HSE06 hybrid DFT run on Ta3NbPt12 in Fmm2 finished: density of states within about 0.4 eV of the Fermi level = 0.396 states/eV per atom